HSE06 hybrid DFT gives a Bi-for-In substitution in In3AlAs4 (P-43m) (an ordered alloy) a zero phonon line (hole capture at charge 0) of 0.73 eV, a relaxation energy (hole capture at charge 0) of 0.12 eV, a mean phonon energy (hole capture at charge 0) of 27 meV, a lower bound on the Huang Rhys factor (hole capture at charge 0) of 4.5, a classical barrier to nonradiative capture (hole capture at charge 0) of 0.76 eV and an emission peak if radiative (hole capture at charge 0) of 0.61 eV.
r2SCAN meta-GGA gives interstitial S in titanium disilicide (TiSi2) (Fddd) (another low site, S takes a site of Si and pushes that atom out, S next to 5 Ti and 7 Si, host Si displaced off the lattice sites, 0.06 Å from the nearest ideal Si site) a vibrational energy ħω of S in the fixed host (lowest of three modes) of 28 meV, a vibrational energy ħω of S in the fixed host (middle of three modes) of 30 meV and a vibrational energy ħω of S in the fixed host (highest of three modes) of 36 meV.
r²SCAN on r²SCAN+rVV10 geometries gives an N atom (in C6H19N3OTa; bonded to 2 C and Ta; one of 2 alike) of the adsorbed product of the step O-Ta(NMe2)4* + H2O → O-Ta(NMe2)3(OH)* + HNMe2 (earlier: Ta(NMe2)5 binds at O-H and loses NMe2 as HNMe2) on a-InGaZnO4 (6.9 OH/nm²) (coverage 0.86 per nm²) (remark: one small patch, and a learned potential made the glass; the surface is metastable, as it has a lower form; the product may have lower forms) a Bader charge of N (ground state) of -1.25 e, a Bader charge of N (with the core hole, counting its charge) of -1.18 e, an adsorbate's gain of Bader electrons with the core hole (which overstates the charge transfer) of 0.18 and a range of the initial-state N 1s shifts over the like atoms (highest less lowest) of 0.10 eV.
rev-vdW-DF2 predicts that cyclo-C(CH2CH3)CH2CH2CH2CH2 adsorbed on Rh(100) has a net Bader charge on the adsorbate of 0.00 e, a work function change on adsorption (one adsorbate per 1.16 nm²) of -0.98 eV and a highest harmonic wavenumber of the adsorbate of 3020 cm-1.
r2SCAN meta-GGA gives a Zn atom (with a share of the trapped electrons; neighbours O at 1.97, 2.09 and 2.12 Å; nearest metal In at 2.55 Å; 4.7 Å from the defect) at interstitial H (charge -1; as a hydroxyl; nearest metals In at 2.6 Å, Zn at 2.7 Å, In at 2.7 Å, Zn at 2.9 Å and Zn at 2.9 Å) in a-In-Zn-O (cation ratio In:Zn = 1:3) (remark: such values missed their lab check; a learned potential made the glass; it may ionize in a larger cell; metals trap two of the electrons, and in HSE06 such forms are almost never as stable as charge +1; includes a lasting rearrangement of the glass) a quadrupole coupling C_Q of ⁶⁷Zn of 27.0 MHz and a field-gradient asymmetry η of 0.67.
r2SCAN meta-GGA predicts that an O atom (bonded to 3 Ga; 2.50 Å from the defect) at interstitial H (charge -1; as a hydroxyl; nearest metals Ga at 2.4 Å, Ga at 2.4 Å, Ga at 2.5 Å, Ga at 3.0 Å and Ga at 3.2 Å) in amorphous Ga2O3 (remark: not checked against measurements; a learned potential made the glass; metals trap two of the electrons; without the cell's charged background, about 0.2 eV higher per unit of positive charge; with the core hole its sign may differ) has an initial-state O 1s binding-energy shift (relative to its element's mean in the defect-free film) of 0.53 eV and an initial-state O 1s binding-energy shift (relative to the same atom without the defect) of 0.06 eV.
r²SCAN+rVV10 predicts that the band of the umbrella of CH3 bonded to N (6 modes per cell) at the reacting site after the step O-H* + Hf(NMe2)4 → O-Hf(NMe2)3* + HNMe2 on MgO(111) surface carrying 13.1 bridging OH groups per nm² (0.9 nm² cell) (remark: such values missed their lab check in r2SCAN+rVV10; the product may have lower forms) has a harmonic wavenumber of the band's lowest mode of 1408 cm-1 and a harmonic wavenumber of the band's highest mode of 1451 cm-1.
HSE06 on r²SCAN geometries gives an O atom (bonded to 2 In and 1 Ga; 3.98 Å from the defect) at an O vacancy holding one H (charge -1; as H on metal; the missing O was bonded to 3 In and 1 Ga; nearest metals Ga at 1.8 Å, In at 2.2 Å, In at 2.4 Å, In at 2.5 Å and Ga at 3.4 Å) in amorphous In-Ga-Zn oxide (In:Ga:Zn = 2:1:2) (remark: such values missed their lab check; a learned potential made the glass; it may ionize in a larger cell; metals trap two of the electrons, and in HSE06 such forms are almost never as stable as charge +1) a quadrupole coupling C_Q of ¹⁷O of 6.17 MHz.
r²SCAN molecular dynamics predicts that one impact of a neutral 5 eV H atom on Si0.5Ge0.5(100)-p(2×2) (clean, buckled dimers) (incident along the normal, aimed at a point 0.1 Å from the highest Si atom, on a line that passes 0.10 Å from Si 0.9 Å below the top and 1.97 Å from Ge 3.1 Å below the top, slab at 0 K, depths below the host's highest atom, negative above it) (remark: one trajectory, not a mean) has a distance from the projectile to its nearest atom (at 0.3 fs) of 3.03 Å, a distance from the projectile to its nearest atom (at 2.3 fs) of 2.40 Å, a distance from the projectile to its nearest atom (at 4.2 fs) of 1.77 Å, a distance from the projectile to its nearest atom (at 6 fs) of 1.14 Å, a distance from the projectile to its nearest atom (at 6.9 fs) of 0.95 Å and a distance from the projectile to its nearest atom (at 9.1 fs) of 1.45 Å.
LC-ωPBE-D3(BJ)/SMD//B3LYP-D4 predicts that the aqueous cleavage of the Si-O bond of Si(OH)3-OAs(OH)2 (a cluster model of arsenic-doped oxide) by H2PO4⁻ (3 further explicit waters, etchant at 1 mol/L, associative path) (remark: this method missed its lab check; the change with temperature is unreliable) has a log10 of the Eyring rate per bond in s⁻¹ (80 °C, 1 mol/L of etchant) of 3.5 and a log10 of the Eyring rate per bond in s⁻¹ (160 °C, 1 mol/L of etchant) of 3.3.
r²SCAN+rVV10 gives the TiN/o-ZrO2/TiN stack in short circuit ((001)-oriented Pca2_1 film, Ti-terminated (111) electrodes) (8 cation planes thick, rock-salt TiN strained to fit the film, abrupt single-domain model, polarization counted from cubic fluorite, with 1/2 O removed and 1/2 F added for each outermost cation at its top interface, polarized away from the top interface, planes counted from the interface that the polarization points away from) (remark: not checked against measurements) an out-of-plane polar cation-anion offset in cation plane 2 of 0.25 Å, an out-of-plane polar cation-anion offset in cation plane 3 of 0.26 Å, an out-of-plane polar cation-anion offset in cation plane 4 of 0.26 Å, an out-of-plane polar cation-anion offset in cation plane 5 of 0.26 Å, an out-of-plane polar cation-anion offset in cation plane 6 of 0.25 Å and an out-of-plane polar cation-anion offset in cation plane 7 of 0.23 Å.
r²SCAN+rVV10 gives the etch step F(g) → F (on its neighbour Ge), with none of the surface's bonds parted (the first reaction of F• near the Ge-Ge back bond of (*Ge)2GeBr2; once the site has reacted with 1 Br2) on dimer-reconstructed Ge(100)-(2×1) surface with each dimer atom capped by one Br (1.28 nm² cell) (remark: includes the strain of a crowded layer; one ligand starts as a bridge to another atom; the etchant has already bound at the start; the saddle may be that of another motion) a Ge-F distance at the transition state (a bond that the reaction forms) of 2.15 Å and a lower bound on the transition state's imaginary frequency of 184 cm-1.
B3LYP-D4/C-PCM with no outer waters gives aqueous [Co(C2H8N2)2(H2O)2]³⁺ (octahedral, singlet, ligand bound by 4 amine N; ligand, in any protonation state: ethylenediamine) a highest harmonic wavenumber of 3788 cm-1.
r²SCAN on r²SCAN+rVV10 geometries predicts that a C atom (in C4H10AlO; bonded to 3 H and C; one of 2 alike) of the adsorbed product of the step AlMe2(OiPr) → AlMe(OiPr)* + Me* on bare (100) face of TiN (coverage 0.86 per nm²) (remark: the program warned about the relaxation's electronic state; the product may have lower forms) has a Bader charge of C (ground state) of 0.08 e and a range of the initial-state C 1s shifts over the like atoms (highest less lowest) of 0.06 eV.
HSE06 hybrid DFT gives a Nb-for-Hf substitution complexed with a S-for-O substitution in monoclinic hafnium oxide (charge -1, spin 1, on the O site with 3 Hf at a mean 2.08 Å, about C1 symmetry, nucleus: O with 3 Hf at 2.12 to 2.23 Å and 1 Nb at 2.24 Å, 2.24 Å from the atom with the most spin) a principal ¹⁷O hyperfine value (smallest in size) of 1.36 MHz, a principal ¹⁷O hyperfine value (middle in size) of -1.84 MHz, a principal ¹⁷O hyperfine value (largest in size) of 4.62 MHz and a core-polarization part of the isotropic ¹⁷O hyperfine coupling of 1.07 MHz.
one-shot HSE06 on r²SCAN+rVV10 orbitals and geometries predicts that free-standing α-Al2O3 in the corundum structure (R-3c, (0001) slab, thickness = 7 cation layers) (indexed on a 4.8 × 4.8 × 13.0 Å cell, 2×2 cell, bare, doped with 2 Ca for Al and 1 O vacancy per 78 Å² cell, dopants in the outermost cation layer) (remark: the same calculation in r2SCAN+rVV10 missed its lab check; includes a lasting rearrangement of the host with the dopants in the middle) has a segregation energy from the film's middle (negative if favorable) of -1.939 eV per Ca.
rev-vdW-DF2 predicts that the band of the bend of OH bonded to Hf (2 modes per cell) at the reacting site before the step Hf-O-H* + Hf(NMe2)4 → Hf-O-Hf(NMe2)3* + HNMe2 (earlier: HfCl4 binds at O-H and loses Cl as HCl, then H2O replaces the grafted group's Cl with OH, releasing HCl (three times)) on α-cristobalite SiO2(101) with 4.9 single silanols per nm² (1.6 nm² cell) (remark: such values missed their lab check in r2SCAN+rVV10; less sure, as it couples to atoms that were held) has a harmonic wavenumber (intensity-weighted mean) of 636 cm-1.
PBEsol on r²SCAN geometries predicts that a Cd-for-Pd substitution in palladium silicide (Pd2Si) (P-62m) (the lowest of the inequivalent sites, rich limits set by the pure elements or spontaneous vacancies, ignoring other compounds) (remark: not checked against measurements) has a solution energy (Pd-rich, Cd from bulk Cd) of 1.07 eV and a solution energy (Si-rich, Cd from bulk Cd) of -0.08 eV.
RPBE gives ruthenium diffusing along a symmetric Σ3 (111)[1-10] tilt boundary in FCC iridium (remark: the same calculation in r2SCAN missed its lab check) an activation energy including any defect formation (along [1-10]) of 3.54 eV and an activation energy including any defect formation (along [11-2]) of 3.54 eV.
HSE06 (partly with r²SCAN force constants) + T-matrix and Boltzmann transport gives interstitial Pt in beta-Si3N4 (P63/m) (neutral, averaged over directions) (remark: the same calculation in r2SCAN missed its lab check; may not be converged in the phonon mesh; the change in the bonds probably reaches beyond the atoms calculated; this method makes the pure crystal's conductivity far too high; a defect's relative effect may be much too large) a threshold defect concentration (lowering the lattice thermal conductivity at 300 K by 10%) of 4.6e+18 cm⁻³ and a threshold defect concentration (lowering the lattice thermal conductivity at 300 K by 50%) of 1e+20 cm⁻³.
HSEsol predicts that B on Si's site next to P on Si's site in HfSiO4 (I41/amd) (in its lowest form at each charge) (remark: the pair may not be bound; not checked against measurements) has a transition level above valence band (0/-2) of 6.08 eV, a pressure coefficient of the transition level's height above the valence band (0/-2) of 23 meV/GPa and a pressure coefficient of the transition level's depth below the conduction band (0/-2) of 0 meV/GPa.
r²SCAN+rVV10 gives Sr4Zr3O10 in the Ruddlesden-Popper structure ((001) film at +2% biaxial strain, space group P21/c) (remark: not checked against measurements; the Ruddlesden-Popper cell can't hold tilts that may lower it) a share of O in the valence band edge of 0.96, a share of Zr in the conduction band edge of 0.84, a share of Sr in the conduction band edge of 0.10 and a share of O in the conduction band edge of 0.05.
HSE06+D3(BJ)//r²SCAN+rVV10 predicts that a 6-atom Bi cluster on monolayer MoTe2 (unreacted with the surface) (remark: the same calculation in r2SCAN+rVV10 missed its lab check; the flat form isn't level) has an energy of the heaped or upright form less the flat-lying form of -1.70 eV.
scalar-relativistic CCSD(T) gives a pair of neutral Fe and Xe atoms in vacuum (lowest electronic state found, head-on collision, by centre-of-mass energy) (remark: not checked against measurements; a point of its curve is missing) a distance of closest approach (at 3 eV) of 2.087 Å.
PBE0-D3(BJ)//ωB97X-D3(BJ) gives gaseous Cr(CO)4(SMe2)⁺ (doublet, cation of: tetracarbonyl(dimethyl sulfide)chromium) (remark: a ground state's spin is unsure) an electronic energy of the quartet relative to the doublet of 0.01 eV.
r2SCAN meta-GGA gives vacancy-assisted diffusion of substitutional Bi on N sites in TiAlN2 (I41/amd) (an ordered alloy) a Bader charge of Bi (at the transition state) of -1.41 e, a magnetic moment of Bi (at the transition state) of 0 μB, a relaxation volume (at the transition state) of 34.4 Å³, a shortest Bi-Al distance (at the transition state) of 2.38 Å, a shortest Bi-Ti distance (at the transition state) of 2.38 Å and a shortest Bi-N distance (at the transition state) of 2.74 Å.
HSE06 ΔSCF on r²SCAN geometries gives Ni on C's site in C (Fd-3m) (charge +2, atom: C with 3 C at 1.50 Å and 1 Ni at 1.77 Å, 1.8 Å from the defect) (remark: such values missed their lab check; one k-point can split like atoms by about 0.3 eV; less sure, as charge may have moved towards the hole) a core-level C 1s binding-energy shift (relative to the perfect crystal) of 1.40 eV.
r²SCAN ΔSCF predicts that an In atom (with a share of the trapped electrons; neighbours O at 2.15, 2.22, 2.23 and 2.55 Å; nearest metal In at 3.05 Å; 1.82 Å from the defect) at an O vacancy with one H 4.3 Å away (charge -1; as H on metal; the missing O was bonded to 2 In and 1 Ga; the metals nearest to the vacant site are In at 1.8 Å, In at 2.0 Å, In at 2.2 Å, In at 2.3 Å and In at 3.8 Å) in a-In-Ga-O (cation ratio In:Ga = 2:1) (remark: not checked against measurements; a learned potential made the glass; it may ionize in a larger cell; metals trap two of the electrons, and in HSE06 such forms are almost never as stable as charge +1; without the cell's charged background, about 0.2 eV higher per unit of positive charge) has a core-level In 3d binding-energy shift (relative to its element's mean in the defect-free film) of -0.17 eV.
r2SCAN meta-GGA predicts that cleavage on the (110) plane of SnO2 (P42/mnm) (rutile-type structure, cut between atomic planes 0.75 Å apart, with O outermost on both sides) has a density of broken bonds of 9.3 per nm² and a longitudinal elastic stiffness along the plane's normal of 417 GPa.
HSE06 on r²SCAN geometries gives an O atom (neighbours Zn at 1.92 Å (which has 3 O), Zn at 1.95 Å (4 O), Zn at 1.97 Å (4 O), Zn at 2.10 Å (4 O); 2.84 Å from the defect) at an O vacancy holding one H (charge 0; as H on metal; the missing O was bonded to 4 Zn; nearest metals Zn at 1.5 Å, Zn at 1.6 Å, Zn at 1.8 Å, Zn at 2.4 Å and Zn at 3.5 Å) in amorphous Ga-Zn oxide (Ga:Zn = 1:2) (remark: a learned potential made the glass; this form is never the stable one in HSE06) a net s spin on the atom (in its PAW sphere) of 0.005 electrons and a net p spin on the atom (in its PAW sphere) of 0.053 electrons.
r²SCAN+rVV10 predicts that the reaction Sr-O + H2 → Sr-H + H-O of one molecule with one Sr-O bond in amorphous-phase SrTiO3 (at one 2.36 Å bond picked as typical, with the attacked Sr bonded to 8 O, and the leaving O to 1 Ti and 3 Sr at angles of 102°, 110° and 118° to the bond) (remark: barely checked against measurements; a learned potential made the glass; other bonds change too; probably about 0.2 eV too low, to judge by coupled cluster on molecules; the search is unsure in glasses with a metal; reducing the cations instead may be far more favourable; includes the molecule's move from another atom, where it may react more easily; the attacked bond doesn't fully break) has an activation barrier (from the molecule's lowest state beside the bond) of 1.63 eV.
LAK on r²SCAN geometries predicts that an In atom (bonded to 6 O; 3.75 Å from the defect) at an O vacancy holding one H (charge +1; as H on metal; the missing O was bonded to 2 In and 2 Zn; nearest metals Zn at 1.9 Å, Zn at 1.9 Å, In at 2.1 Å, In at 2.5 Å and Zn at 3.7 Å) in amorphous In-Ga-Zn oxide (In:Ga:Zn = 3:1:1) (remark: such values missed their lab check, which had only other elements; a learned potential made the glass; the sign means little, as η is near 1) has a quadrupole coupling C_Q of ¹¹⁵In of 101 MHz.